compound	symmetry	system	method	result
Mg2AuZn3	R-3m	-	OFR2	near-Fermi-level density of states (DOS, window half-width ≈ 0.2 eV) 0.267 states/eV per atom
CaPbSn₂O₆	Pmm2, #25	under 6 GPa	HSE06@PBE	calculated E_gap 3.59 eV
TeAsI	P2₁/m, #11	biaxial ε∥ = -1.2%, (100) plane	evGW@r2SCAN	calculated minimum direct band gap 1.428 eV
PbCd₄Se₂Te₃	I4̄m2, #119	-	MS0	volume per atom 34.5 Å³/atom
CaFeNiSi2	C2	-	r²SCAN	crystallographic density Dx 4.652 g/cm^3; mean nearest-neighbour (NN) spacing 2.406 Å; cell length a 5.558 Å; b-axis length 16.50 Å; c lattice constant 5.652 Å; β angle of the conventional unit cell 119.4 degrees
Ga6AlP6Sb	R3m	-	GAM	calculated E_gap 0.23 eV
Fe6Pt5Ni	Immm	+2% biaxial strain in the (100) plane, other dimensions held	GGA-PBEsol	mean nearest-neighbour (NN) spacing 2.640 Å; shortest bond length from Pt to its first coordination sphere 2.608 Å; d_max from Pt to its first coordination shell 2.782 Å
AgGeBi₂Te₄	P2/m, #10	under 2 GPa	GGA-PBEsol	volume per atom 27.5 Å³/atom
ZnInPSe	R3m, #160	-	BLYP	ΔEf -0.54 eV per atom
Cu₂InBSe₄	Ama2, #40	-	GGA-PBEsol	ΔEf -0.21 eV per atom
Sr₂RuFeO₆	C2/m, #12	-0.5% uniaxial strain parallel to [100]	PET-OMat-S (machine-learned potential)	total energy per atom referenced to zero strain 0.180 meV/atom; σ_uniaxial (tensile > 0) -0.965 GPa
Fe₂MnPd	Fm3̄m, #225	-	WC	calculated E_gap 0.00 eV